DFT results

crystal & symmetry & theory & result \\
\hline
rhombohedral Li$_2$Ni$_2$Si & No. 166 & r2SCAN & density 4.73 g/cm^3; E$_{hull}$ (compound itself excluded from the hull) 49 meV per atom; atomization energy per atom 3.76 eV/atom; density of states at the Fermi energy 0.38 per eV per atom \\
K2HfSi3O9 & P63/m & r2SCAN & density 3.82 g/cm^3; E$_{hull}$ (compound itself excluded from the hull) -11 meV per atom; atomization energy per atom 6.25 eV/atom \\